First-principles data

| Crystal | System | Functional | Remark | Result |
|---|---|---|---|---|
| amorphous HfO₂ with 6.7×10¹⁴ OH/cm² | reaction OctPO3H2 → C8H18O3P* + H* (by O-H scission; OctPO3H2 = octylphosphonic acid), lateral cell area 2.39 nm², under 10 Pa of gas | transition-state theory on ωB97M-V//r2SCAN+rVV10 | r2SCAN+rVV10 missed its lab check on sticking probabilities; a lower path may exist; one patch of a glass that a learned potential made; with estimated vibrations | log10 of the forward rate constant from the adsorbed state (s⁻¹) at 250 °C 12.7 |
| clean Ru(0001) surface | dimethylbis(methylcyclopentadienyl)hafnium adsorbed on a full inhibitor layer of (dimethylamino)trimethylsilane (bound by SiMe3(NMe2) → SiC5H14N* + ½ H2; 1.9 per nm²), in-plane cell area 1.57 nm² | r2SCAN+rVV10 | not checked against measurements | E_ads of the molecule (negative = bound) -0.75 eV |
| TiN(111) with F adsorbed at full coverage in the would-be N positions of the next layer | tetrakis(dimethylamido)hafnium adsorbed, in-plane cell area 0.93 nm² | r2SCAN+rVV10 | - | Δμ_z of the cell on adsorption, with z along the outward normal and positive meaning positive end outward 0.05 e Å; work function change upon adsorption -0.10 eV; zero-point correction to the adsorption energy, ΔE_ZPE 0.04 eV; molar entropy of adsorption (harmonic) at 250 °C and 1 bar -229 J/(mol K) |
| amorphous SiO₂ with 4.1×10¹⁴ OH/cm² | reaction O-H* + Mo(NMe2)4 → O-Mo(NMe2)3* + HNMe2 (Mo(NMe2)4 = tetrakis(dimethylamido)molybdenum) at a full inhibitor layer of bis(dimethylamino)dimethylsilane (bound by SiMe2(NMe2)2 + H* → SiC4H12N* + C2H7N; 2.1 per nm²), in-plane cell area 1.45 nm² | ωB97M-V//r2SCAN+rVV10 | not checked against measurements; one patch of a glass that a learned potential made; the slab has a lower form | ΔE, separated reactants → adsorbed products -0.54 eV; overall energy change of reaction from isolated reactants to isolated products 0.02 eV |
| clean W(110) surface | reaction Mo(cht)(CO)3 → Mo(cht)(CO)2* + CO* (Mo(cht)(CO)3 = tricarbonyl(cycloheptatriene)molybdenum) at a full inhibitor layer of butanal (bound by butanal → C4H7O* + ½ H2; 4.0 per nm²), in-plane cell area 1.48 nm² | optB88-vdW//r2SCAN+rVV10 | not checked against measurements; from a constrained structure, not a true saddle; the inhibitors move aside, over an unknown barrier | transition-state energy relative to the separated reactants 1.19 eV; energy barrier with respect to the adsorbed state 1.90 eV; ΔE‡ shift of the TS level by the inhibitor (inhibited − uninhibited, best site on each) 6.01 eV |
| clean Cu(111) surface | reaction Ir(MeCp)(chd) → Ir(MeCp)* + chd* (Ir(MeCp)(chd) = (1,3-cyclohexadiene)(methylcyclopentadienyl)iridium), in-plane cell area 0.88 nm² | RPBE//r2SCAN+rVV10 | r2SCAN+rVV10 missed its lab check on barriers | energy barrier with respect to the adsorbed state 1.62 eV; transition-state energy relative to the separated reactants 2.10 eV |